{"formula": "GeN8Pb2Si3", "sg": "Pm, no. 6", "xc": "PBE", "mean bond length at the Pb site for 4-fold coordination [angstrom]": 2.137}
{"formula": "CuNiTiZn", "sg": "P4mm, no. 99", "xc": "PBE", "min. optical phonon freq. at Γ (imag. as negative) [cm^-1]": 136.4}
{"formula": "O2Zr", "sg": "P42/nmc, no. 137", "case": "tantalum incorporated on the zirconium sublattice (Ta_Zr), 12.5% Ta", "xc": "PBE", "net magnetic moment of the simulation cell (spin only) [μ_B]": 0.906, "largest on-site spin moment [μ_B]": 0.292}
{"formula": "open-framework Si (Si24)", "sg": "Cmcm", "case": "(001) surface, 19.1 Å film, hydrogen-capped", "xc": "HSE06@PBE", "electron affinity χ [eV]": 3.63}